Ga₃AlSb₂As₂ (Amm2, No. 38), (1+1) SL / PET-MAD-S 1.6 (machine-learned potential) / B0 57 GPa
intermetallic CoPd₂Ni₂ (R3m, No. 160) / EAM (force field) / B0 157 GPa